Calculated properties

(010)-oriented orthorhombic CoSe2 surface [#58], film 8.6 angstroms in thickness; DFT-r2SCAN; mean density of states in a window of roughly ±0.2 eV centred on EF: 0.626 states/eV per atom
(10-10)-oriented hexagonal HfAgZn surface [#189], film 20.1 angstroms in thickness; DFT-HSE06; mean density of states in a window of roughly ±0.2 eV centred on EF: 0.547 states/eV per atom
orthorhombic Sc4O [#64]; EV93; mean density of states in a window of roughly ±0.2 eV centred on EF: 1.592 states/eV per atom
CaZn2Al2 [I4/mmm], (100) surface, 4.1 Å film; DFT-r2SCAN; mean density of states in a window of roughly ±0.2 eV centred on EF: 0.637 states/eV per atom
ZrNbCAs [P-3m1], (11-20) surface, 6.7 Å film; DFT-r2SCAN; mean density of states in a window of roughly ±0.2 eV centred on EF: 0.394 states/eV per atom
(001)-oriented monoclinic Ti2Te surface [#12], film 9.4 angstroms in thickness; DFT-r2SCAN (remark: doubtful: the average over energy may be far from the value at the Fermi level itself, and can even change the other way); mean density of states in a window of roughly ±0.2 eV centred on EF: 1.043 states/eV per atom
(001)-oriented monoclinic Cu4Al surface [#11], film 12.7 angstroms in thickness; DFT-PBEsol; mean density of states in a window of roughly ±0.2 eV centred on EF: 0.380 states/eV per atom
(010)-oriented monoclinic Ba2In2Bi2P surface [#12], film 6.5 angstroms in thickness; HISS; mean density of states in a window of roughly ±0.2 eV centred on EF: 0.181 states/eV per atom
rhombohedral V6Mo [#148]; LDA (VWN); mean density of states in a window of roughly ±0.2 eV centred on EF: 1.478 states/eV per atom
Hf2PtAu [P21/m], (001) surface, 12.6 Å film; DFT-HSE06; mean density of states in a window of roughly ±0.2 eV centred on EF: 0.373 states/eV per atom
monoclinic W2ReS4Se2 [#8], atomically thin sheet, 2L; rVV10; mean density of states in a window of roughly ±0.2 eV centred on EF: 0.564 states/eV per atom
MgYPt2, (110)-oriented film, approx. thickness 7 Å, In instead of the outermost Mg; BEEF-vdW; mean density of states in a window of roughly ±0.2 eV centred on EF: 0.367 states/eV per atom
Ta3WMo2 [P4/mmm], (110) surface, 6.8 Å film; GAM; mean density of states in a window of roughly ±0.2 eV centred on EF: 1.107 states/eV per atom
(110)-oriented orthorhombic BaCuMnSe3 surface [#63], film 7.6 angstroms in thickness; DFT-r2SCAN; mean density of states in a window of roughly ±0.2 eV centred on EF: 0.293 states/eV per atom; near-EF spin polarization: 98.59 %; largest atomic spin magnetic moment: 4.183 μB
Zr2RuPd [P4/mmm], (110) surface, 4.6 Å film; v2-sregTM; mean density of states in a window of roughly ±0.2 eV centred on EF: 0.729 states/eV per atom
(100)-oriented tetragonal CeRh2Sn2 surface [#129], film 4.4 angstroms in thickness; DFT-r2SCAN; mean density of states in a window of roughly ±0.2 eV centred on EF: 0.791 states/eV per atom; near-EF spin polarization: 25.99 %; largest atomic spin magnetic moment: 0.577 μB
(101)-oriented tetragonal TaIr2 surface [#141], film 7.7 angstroms in thickness; DFT-HSE06; mean density of states in a window of roughly ±0.2 eV centred on EF: 0.485 states/eV per atom
SnCoGe [F-43m], (110) surface, 10.4 Å film; optB88-vdW (remark: doubtful: the k-mesh, or the interpolation on it, may be too coarse); mean density of states in a window of roughly ±0.2 eV centred on EF: 0.734 states/eV per atom
(010)-oriented orthorhombic Ta3W2Mo surface [#65], film 13.6 angstroms in thickness; DFT-HSE06; mean density of states in a window of roughly ±0.2 eV centred on EF: 0.657 states/eV per atom
(100)-oriented tetragonal SrPt2GaAl surface [#119], film 6.3 angstroms in thickness; DFT-PBEsol; mean density of states in a window of roughly ±0.2 eV centred on EF: 0.464 states/eV per atom
(11-20)-oriented rhombohedral Ti3NbC2N2 surface [#160], film 6.1 angstroms in thickness; DFT-PBEsol; mean density of states in a window of roughly ±0.2 eV centred on EF: 0.463 states/eV per atom
AgCu2AuSn2 [Cmcm], (010) surface, 6.3 Å film; r2SCAN+SOC; mean density of states in a window of roughly ±0.2 eV centred on EF: 0.294 states/eV per atom
(001)-oriented monoclinic Ta2RuPt surface [#12], film 4.8 angstroms in thickness; AM05 (remark: doubtful); mean density of states in a window of roughly ±0.2 eV centred on EF: 1.016 states/eV per atom
orthorhombic Cs2HgBr [#63]; DFT-HSE06; mean density of states in a window of roughly ±0.2 eV centred on EF: 0.428 states/eV per atom